First-principles data

Task: estimate the r²SCAN+rVV10 result for planar-constrained layered-hexagonal Al0.75Sc0.25N:P (P on 4.17% of anion sites) (stress-free, one quasi-random Al36Sc12P2N46 cell).
Answer: CN_eff(P) 4.9 and average bond length of P 2.280 Å

Task: estimate the LAK on r²SCAN geometries result for a Ga atom (bonded to 4 O; 3.49 Å from the defect) at an O vacancy (charge +2; the missing O was bonded to 2 Ga and 1 Zn; nearest metals Zn at 2.2 Å, Ga at 2.7 Å, Ga at 3.3 Å, Ga at 3.5 Å and Zn at 3.5 Å) in non-crystalline Ga-Zn oxide of metal composition Ga:Zn = 2:1 (remark: such values missed their lab check; a learned potential made the glass; the sign means little, as η is near 1).
Answer: ⁷¹Ga quadrupolar coupling constant C_Q 14.7 MHz

Task: estimate the r²SCAN ΔSCF on r²SCAN+rVV10 geometries result for a C atom (in C5H5; bonded to H and 2 C, and to Rh of the surface; one of 5 alike) of reacted RuCp2 (split into C5H5Ru (on Rh) and C5H5 (on Rh)) on bare Rh(111) surface (coverage 1.01 per nm²) (remark: not checked against measurements; other products may be lower).
Answer: C 1s CLS (reference: C bonded to H, 2 C and Ru in RuCp2 gas, adsorbate-free surface WF added) -0.77 eV, initial-state part of the C 1s shift (relative to C bonded to H, 2 C and Ru in gaseous RuCp2, after adding the adsorbate-free surface's work function) 1.71 eV and final-state (screening) part of the C 1s shift (relative to C bonded to H, 2 C and Ru in gaseous RuCp2, after adding the adsorbate-free surface's work function) -2.48 eV

Task: estimate the RPBE//rev-vdW-DF2 result for CH3OH* on dmbd-precovered Ru(10-15) (1.2 dmbd/nm²) (1.69 nm² cell, dmbd: 2,3-dimethylbutadiene) (remark: the same calculation in rev-vdW-DF2 missed its lab check on clean surfaces).
Answer: E_ad (negative = bound) -0.30 eV

Task: estimate the PBEsol on HSE06 geometries result for a Cu atom occupying a Si lattice site in 3C-SiC (3C polytype, charge +1, spin 1, about C3v symmetry, nucleus: Si with 4 C at 1.87 to 1.89 Å, 3.11 Å from the atom with the most spin, mean of 6 alike).
Answer: N↑ − N↓ in the atom's Voronoi cell 0.015 electrons

Q: What does LAK on r²SCAN geometries give for an In atom (bonded to 5 O; 2.55 Å from the defect) at interstitial H (charge -1; as a hydroxyl; nearest metals In at 2.6 Å, Zn at 2.6 Å, In at 2.6 Å, In at 2.9 Å and Zn at 2.9 Å) in non-crystalline In-Zn oxide of metal composition In:Zn = 1:1 (remark: such values missed their lab check, which had only other elements; a learned potential made the glass; metals trap two of the electrons, and in HSE06 such forms are almost never as stable as charge +1; includes a lasting rearrangement of the glass)?
A: The quadrupole coupling constant C_Q of ¹¹⁵In is 275 MHz.

Q: What does rev-vdW-DF2//r²SCAN+rVV10 give for Cl adsorbed on clean Ta(110), coverage 4.3 nm⁻² (0.92 nm² cell) (remark: r2SCAN+rVV10 missed its lab check on level shifts)?
A: The work function (WF) is 4.42 eV and the work function change relative to the unmodified surface is -0.52 eV.

Task: estimate the rev-vdW-DF2//r²SCAN+rVV10 result for the etch step (*Si)2(*SiH)Si• + Cl2(g) → (*Si)2(*SiH)SiCl + Cl(g) (the dangling bond taking Cl from Cl2) on Si(100)-(2×1), with one H on each dimer atom (1.18 nm² cell) (remark: not checked against measurements; other bonds change too).
Answer: E_des of the gaseous product 1.87 eV

Q: What does r2SCAN meta-GGA give for Tl-doped diamond (Fd-3m) with [Tl] = 2.8×10²¹ cm⁻³ (1.56 at.% on C sites) (periodic array of neutral dopants, at the undoped r2SCAN lattice) (remark: not checked against measurements)?
A: The theoretical bandgap variation arising from impurity-induced lattice strain alone is -0.120 eV.

Q: What does rev-vdW-DF2 give for Hf(CH3O)(MeCp)(CH3) adsorbed on Si-terminated HfSi(210) (axes b < c < a) (remark: this method missed its lab check)?
A: The formation energy (reference phases: Hf(s), CH4(g), H2O(g), H2(g)) is 3.36 eV.

Q: What does HSE06 hybrid DFT give for interstitial C near the nitrided SiO2/4H-SiC(11-20) interface (0.9 Å into the amorphous SiO2 from interface 2, bonded to 1 N at charge +2, bonded to 1 H + 1 O + 2 Si at charge -2) (remark: one site in one model; one charge is only metastable; this method missed its lab check)?
A: The E_t − E_v (+2/+1), 4H-SiC is -0.03 eV, the (+2/+1) level below E_C of 4H-SiC is 3.16 eV, the thermodynamic charge-state transition energy (+2/+1) measured from the valence band top of amorphous SiO2 is 2.57 eV and the depth of the (+2/+1) defect level below the conduction band edge of amorphous SiO2 is 4.91 eV.

Q: What does r²SCAN+rVV10 give for the reaction Si-O + H2 → Si-H + H-O of one molecule with one Si-O bond in a-SiO_x with x = 1.75 (simulation cell: Si40O70) (at one 1.63 Å bond picked for a low product, with the attacked Si bonded to 4 O, and the leaving O to 2 Si at an angle of 139° to the bond, in the product) (remark: the glass is a bond-switching model)?
A: The Bader effective charge of the Si being attacked is 3.12 e, the net atomic charge of the leaving O from Bader analysis is -1.48 e, the Bader charge of the molecule's attacking hydrogen is -0.65 e and the Bader charge on the transferred H atom is 0.66 e.

Task: estimate the r²SCAN ΔSCF on r²SCAN+rVV10 geometries result for a C atom (bonded to 2 H, C and Al; one of 3 alike) of intact adsorbed AlEt3 on MgO(100) (clean surface) (coverage 0.71 per nm²) (remark: not checked against measurements).
Answer: C 1s core-level shift vs. C bonded to 2 H, C and Al in gas-phase Al(C2H5)3 -1.67 eV, initial-state core-level binding-energy shift of C 1s relative to C bonded to 2 H, C and Al in TEAl gas -0.69 eV and ΔE_FS, final-state C 1s shift relative to C with 2 H, C and Al neighbours in free triethylaluminium -0.98 eV

Q: What does transition-state theory with Eckart tunneling on ωB97M-V//ωB97X-D3(BJ) give for the gas-phase protolysis WOF4 + H2O2 → WO(OOH)F3 + HF (remark: this method missed its lab check on rates)?
A: The log10(k_∞/k_coll) at 100 °C is -8.8, the log10(k_∞/k_coll) at 200 °C is -8.0, the log10(k_∞/k_coll) at 300 °C is -7.4 and the log10(k_∞/k_coll) at 400 °C is -6.9.

Task: estimate the r2SCAN meta-GGA result for O_i near the a-Al2O3/a-SiO2 interface (5.5 Å into the amorphous Al2O3 from interface 2, bonded to 1 O at charge +2, bonded to 2 Al at charge -2) (remark: one site in one model; a metastable level in HSE06; the defect moves or rebonds away from this site; not converged with the cell's size; its depth differs with its charge; the same calculation in HSE06 missed its lab check).
Answer: thermodynamic charge-state transition energy (-1/-2) measured from the valence band top of amorphous Al2O3 1.10 eV

Q: What does r²SCAN with half a core hole give for an O atom (neighbours Zn at 1.90 Å (which has 4 O), Zn at 1.94 Å (4 O), Zn at 1.95 Å (4 O), Zn at 1.99 Å (4 O)) in amorphous Ga-Zn oxide (Ga:Zn = 1:5) (defect-free, quenched sample 7, 1 eV broadening, energy scale calibrated to ZnO's measured peak) (remark: such values missed their lab check; a learned potential made the glass)?
A: The leading-edge position of the O K-edge XAS at σ_abs = 0.25 Mb is 531.97 eV, the O K-edge absorption centroid position in the 528–548 eV window is 539.38 eV, the location of the 1st of 4 maxima in the O K-edge absorption cross-section is 534.4 eV, the absorption peak position E_peak at the O K edge (peak 2 of 4) is 537.6 eV, the energy of the 3rd of 4 peaks in the O K-edge XAS spectrum is 545.2 eV and the O K-edge XANES peak energy (peak 4 of 4) is 547.1 eV.

Task: estimate the r2SCAN meta-GGA result for an H atom (of a hydroxyl; nearest O at 0.971 and 2.47 Å; its O has Zn at 2.23 Å (which has 5 O), Ga at 2.32 Å (5 O), In at 2.39 Å (6 O), In at 2.45 Å (6 O)) at an O vacancy holding two H (charge +2; as one H on metal and a hydroxyl; the missing O was bonded to 1 In and 2 Ga; nearest metals Ga at 1.9 Å, In at 2.1 Å, Ga at 2.5 Å, In at 3.1 Å and Ga at 3.5 Å) in In-Ga-Zn oxide (amorphous, 2:3:1 metal atomic ratio) (remark: such values missed their lab check, which had only other elements; a learned potential made the glass).
Answer: ²H C_Q 0.287 MHz and η (EFG) 0.01

Task: estimate the HSE06 hybrid DFT result for polar orthorhombic (Pca21) Hf0.5Zr0.5O2 with S on 1.56% of the anion sites (stress-free, one quasi-random Hf16Zr16O63S cell, single domain, axis 1 the long one and 3 along the polarization as counted from fluorite) (remark: not checked against measurements).
Answer: d33 -2.1 pm/V, d31 -4.0 pm/V, d32 -2.1 pm/V, d15 -3.7 pm/V, d24 6.9 pm/V and d33,f with in-plane substrate clamping, along c -3.78 pm/V

Task: estimate the r²SCAN+rVV10//rev-vdW-DF2 result for SiH3Cl adsorbed on the N(CH3)2-precovered Si-terminated TaSi2(10-12) surface (3.9 N(CH3)2/nm²) (1.53 nm² cell) (remark: the same calculation in rev-vdW-DF2 missed its lab check on clean surfaces; a pose with a barely broken bond is lower; an adsorbed state may be short-lived; it may split as it lands; it binds differently on the clean surface).
Answer: change in adsorbate binding energy from the clean surface (positive = weakened, negative = strengthened) 0.69 eV

Q: What does optB88-vdW//rev-vdW-DF2 give for CH3CNCH3* → CH3CNCH2* + H* on Co/Si-terminated CoSi2(110) (remark: not checked against measurements)?
A: The energy change of the surface reaction, each species adsorbed on its own is 0.48 eV.

Q: What does r2SCAN meta-GGA give for Re migration by the interstitial mechanism in WC (P-6m2)?
A: The net Bader charge of the Re atom in the transition state is 0.00 e, the magnetic moment of Re at the transition state is 0 μB, the relaxation volume at the saddle point is 20.4 Å³, the nearest rhenium-carbon distance at the transition state is 2.13 Å and the nearest rhenium-tungsten distance at the transition state is 2.28 Å.

Task: estimate the HSE06 hybrid DFT result for platinum substituting for silicon with added hydrogen close to the interface between Si4O5N2 and Si(001) (3.4 Å into the Si from interface 1) (remark: one site in one model; not checked against measurements).
Answer: trap energy E_T − E_V for the +1/0 transition, referenced to the Si valence band 0.24 eV and trap energy E_T − E_V for the 0/-1 transition, referenced to the Si valence band 0.57 eV

Q: What does rev-vdW-DF2 give for an antiparallel bilayer of CdI2-type ZnCl2 on PtS2 with AbC BaC stacking (sites lettered from the bottom, anions in capitals, strained to a common lattice) (remark: not checked against measurements)?
A: The valence band edge referenced to the upper vacuum level is -6.404 eV and the E_C − E_vac,top is -4.667 eV.

Q: What does PBEsol ΔSCF on r²SCAN+rVV10 geometries give for a surface Co atom (bonded to 9 Co, and to Ti of the adsorbate; 0.1 Å below the adsorbate-free surface's top heavy atom; one of 2 alike) beside the adsorbed product of the step TiCl3* → TiCl2* + Cl* (earlier: TiCl4 dissociates at its bond to Cl) on bare Co(0001) surface (coverage 1.19 per nm²) (remark: its lab check passed, but had no case like this; the product may have lower forms; about the mean of a spin-split line)?
A: The Co 2p3/2 CLS relative to the substrate component is 0.06 eV.